indium phosphide InP (space group F-43m, #216), In_P at the P core of the 90° Shockley partial dislocation, Burgers vector 1/6⟨112⟩, line along ⟨110⟩, glide plane (111), core structure: glide set, with the double-period reconstruction, one defect per 16.7 Å of line by r2SCAN -> distance between In and its closest neighboring atom at the core, charge 0 2.55 angstrom, Löwdin charge on In at the dislocation core in charge state 0 0.03 e, separation between the most favourable binding site and the centre of the dislocation core in charge state 0 1.3 angstrom, excess Voronoi volume of its most stable site in the clean dislocation core, for charge state 0 -5.8 %
BAs (space group F-43m), In on B's site at the B core of the 30° Shockley partial, Burgers vector 1/6⟨112⟩, line along ⟨110⟩, glide plane (111), core structure: glide set, with its core atoms paired along the line, one defect per 13.5 Å of line by r2SCAN -> shortest interatomic distance from In in the bulk crystal (charge state 0) 2.41 angstrom, Löwdin charge of In in the bulk, charge state 0 0.17 e, V_rel in bulk (charge state 0) 24.1 Å3